Computed values

r2SCAN meta-GGA gives TiNi7 (space group Fm-3m, no. 225) an imaginary part of the interband dielectric function at 3 eV of 18 and an imaginary part of the interband dielectric function at 5 eV of 7.2.

r2SCAN meta-GGA gives Ta3O2 (space group Aem2) an imaginary part of the interband dielectric function at 3 eV of 14 and an imaginary part of the interband dielectric function at 5 eV of 6.9.

r2SCAN meta-GGA gives ScMgPdPt (space group F-43m, no. 216) an imaginary part of the interband dielectric function at 0.5 eV of 88, an imaginary part of the interband dielectric function at 0.75 eV of 58, an imaginary part of the interband dielectric function at 1 eV of 20, an imaginary part of the interband dielectric function at 1.25 eV of 8.8, an imaginary part of the interband dielectric function at 1.5 eV of 6.4 and an imaginary part of the interband dielectric function at 2 eV of 7.3.

r2SCAN meta-GGA predicts that EuAuIn (space group Pnma, no. 62) has an imaginary part of the interband dielectric function at 0.5 eV of 79, an imaginary part of the interband dielectric function at 0.75 eV of 53, an imaginary part of the interband dielectric function at 1 eV of 42, an imaginary part of the interband dielectric function at 1.25 eV of 29, an imaginary part of the interband dielectric function at 1.5 eV of 20 and an imaginary part of the interband dielectric function at 2 eV of 15.

r2SCAN meta-GGA gives Hf5Ru4In (space group P4/mmm, no. 123) an imaginary part of the interband dielectric function at 3 eV of 18 and an imaginary part of the interband dielectric function at 5 eV of 14.

r2SCAN meta-GGA gives Pd3ScS4 (space group Pm-3n) an imaginary part of the interband dielectric function at 0.5 eV of 21, an imaginary part of the interband dielectric function at 0.75 eV of 8.2, an imaginary part of the interband dielectric function at 1 eV of 5.5, an imaginary part of the interband dielectric function at 1.25 eV of 3.9, an imaginary part of the interband dielectric function at 1.5 eV of 8.8 and an imaginary part of the interband dielectric function at 2 eV of 11.

r2SCAN meta-GGA predicts that YPd7Te2 (space group I4/mmm, no. 139) has an imaginary part of the interband dielectric function at 3 eV of 11 and an imaginary part of the interband dielectric function at 5 eV of 7.5.

r2SCAN meta-GGA gives Ta6WMo5 (space group Immm, no. 71) an imaginary part of the interband dielectric function at 0.5 eV of 43, an imaginary part of the interband dielectric function at 0.75 eV of 31, an imaginary part of the interband dielectric function at 1 eV of 27, an imaginary part of the interband dielectric function at 1.25 eV of 27, an imaginary part of the interband dielectric function at 1.5 eV of 21 and an imaginary part of the interband dielectric function at 2 eV of 15.

r2SCAN meta-GGA gives ordered Ta0.5Nb0.5Pd3 (space group Pmm2, no. 25) an imaginary part of the interband dielectric function at 3 eV of 26 and an imaginary part of the interband dielectric function at 5 eV of 8.9.

r2SCAN+rVV10 gives BaRhBiSb (space group P4/nmm, no. 129) an imaginary part of the interband dielectric function at 3 eV of 6.1 and an imaginary part of the interband dielectric function at 5 eV of 6.6.

r2SCAN meta-GGA predicts that La3Mg3Ir2In (space group P-62m, no. 189) has an imaginary part of the interband dielectric function at 0.5 eV of 85, an imaginary part of the interband dielectric function at 0.75 eV of 42, an imaginary part of the interband dielectric function at 1 eV of 25, an imaginary part of the interband dielectric function at 1.25 eV of 28, an imaginary part of the interband dielectric function at 1.5 eV of 32 and an imaginary part of the interband dielectric function at 2 eV of 21.

r2SCAN meta-GGA predicts that NdFe4Al8 (space group I4/mmm) has an imaginary part of the interband dielectric function at 3 eV of 16 and an imaginary part of the interband dielectric function at 5 eV of 13.

r2SCAN+U gives Bi2CoPd3O8 (space group P-1, no. 2) an imaginary part of the interband dielectric function at 0.5 eV of 5.2, an imaginary part of the interband dielectric function at 0.75 eV of 2.0, an imaginary part of the interband dielectric function at 1 eV of 1.1, an imaginary part of the interband dielectric function at 1.25 eV of 1.3, an imaginary part of the interband dielectric function at 1.5 eV of 1.8 and an imaginary part of the interband dielectric function at 2 eV of 3.3.

r2SCAN meta-GGA gives TaNbCu2Al2 (space group Amm2) an imaginary part of the interband dielectric function at 0.5 eV of 66, an imaginary part of the interband dielectric function at 0.75 eV of 53, an imaginary part of the interband dielectric function at 1 eV of 51, an imaginary part of the interband dielectric function at 1.25 eV of 49, an imaginary part of the interband dielectric function at 1.5 eV of 33 and an imaginary part of the interband dielectric function at 2 eV of 21.

r2SCAN meta-GGA gives La5RuSi2 (space group Pbam, no. 55) an imaginary part of the interband dielectric function at 0.5 eV of 51, an imaginary part of the interband dielectric function at 0.75 eV of 34, an imaginary part of the interband dielectric function at 1 eV of 28, an imaginary part of the interband dielectric function at 1.25 eV of 25, an imaginary part of the interband dielectric function at 1.5 eV of 22 and an imaginary part of the interband dielectric function at 2 eV of 20.

r2SCAN meta-GGA gives Y3Pd7Si4 (space group C2/m, no. 12) an imaginary part of the interband dielectric function at 0.5 eV of 73, an imaginary part of the interband dielectric function at 0.75 eV of 59, an imaginary part of the interband dielectric function at 1 eV of 35, an imaginary part of the interband dielectric function at 1.25 eV of 24, an imaginary part of the interband dielectric function at 1.5 eV of 20 and an imaginary part of the interband dielectric function at 2 eV of 16.

r2SCAN meta-GGA predicts that HfNi4P2 (space group P42/mnm, no. 136) has an imaginary part of the interband dielectric function at 0.5 eV of 80, an imaginary part of the interband dielectric function at 0.75 eV of 55, an imaginary part of the interband dielectric function at 1 eV of 38, an imaginary part of the interband dielectric function at 1.25 eV of 23, an imaginary part of the interband dielectric function at 1.5 eV of 20 and an imaginary part of the interband dielectric function at 2 eV of 11.

r2SCAN meta-GGA gives Fe4NiGe2 (space group R-3m, no. 166) an imaginary part of the interband dielectric function at 0.5 eV of 30, an imaginary part of the interband dielectric function at 0.75 eV of 26, an imaginary part of the interband dielectric function at 1 eV of 30, an imaginary part of the interband dielectric function at 1.25 eV of 27, an imaginary part of the interband dielectric function at 1.5 eV of 24 and an imaginary part of the interband dielectric function at 2 eV of 17.

r2SCAN meta-GGA predicts that W3GaAl3Ge2 (space group C2) has an imaginary part of the interband dielectric function at 0.5 eV of 21, an imaginary part of the interband dielectric function at 0.75 eV of 14, an imaginary part of the interband dielectric function at 1 eV of 21, an imaginary part of the interband dielectric function at 1.25 eV of 20, an imaginary part of the interband dielectric function at 1.5 eV of 16 and an imaginary part of the interband dielectric function at 2 eV of 17.

r2SCAN meta-GGA predicts that ThBe13 (space group Fm-3c) has an imaginary part of the interband dielectric function at 0.5 eV of 57, an imaginary part of the interband dielectric function at 0.75 eV of 33, an imaginary part of the interband dielectric function at 1 eV of 16, an imaginary part of the interband dielectric function at 1.25 eV of 14, an imaginary part of the interband dielectric function at 1.5 eV of 20 and an imaginary part of the interband dielectric function at 2 eV of 17.

r2SCAN+rVV10 gives ScI2 (space group P63mc) an imaginary part of the interband dielectric function at 0.5 eV of 2.8, an imaginary part of the interband dielectric function at 0.75 eV of 0.84, an imaginary part of the interband dielectric function at 1 eV of 0.43, an imaginary part of the interband dielectric function at 1.25 eV of 0.35, an imaginary part of the interband dielectric function at 1.5 eV of 0.61 and an imaginary part of the interband dielectric function at 2 eV of 0.27.

r2SCAN meta-GGA gives Ta5Ru (space group P4/mmm, no. 123) an imaginary part of the interband dielectric function at 3 eV of 16 and an imaginary part of the interband dielectric function at 5 eV of 14.

r2SCAN meta-GGA predicts that PtCu2Au2 (space group Cmmm) has an imaginary part of the interband dielectric function at 3 eV of 11 and an imaginary part of the interband dielectric function at 5 eV of 5.7.

r2SCAN meta-GGA gives Sc4MgAu5 (space group P4/mmm, no. 123) an imaginary part of the interband dielectric function at 3 eV of 7.5 and an imaginary part of the interband dielectric function at 5 eV of 7.7.